Formula  Space group  Case  Functional  Result
ZnMgO$_{2}$  Pmn2$_{1}$, no. 31  +1.6% biaxial strain in the (001) plane  DFT-PBE  frequency of the lowest Γ-point optical mode (negative values denote imaginary frequencies) 115.1 cm^-1; average high-frequency dielectric constant 3.749; zero-frequency electronic refractive index (directional average) 1.936
Ga$_{3}$InPAs$_{3}$  Pmm2, no. 25  -  B3LYP  calculated direct gap E$_{g}$,dir 1.235 eV